First-principles data

antimony(V) oxide (C2/c), element: O by r2SCAN, with a core hole -> average O 1s binding energy (core-hole method) 528.46 eV, site-to-site spread in O 1s binding energy (max − min) 0.91 eV